BN (P-6m2), -3% biaxial strain in the (0001) plane / GFN1-xTB (tight binding) / strain energy Es 61.30 meV per atom / average in-plane stress (σxx + σyy)/2 (tensile > 0) -38.01 GPa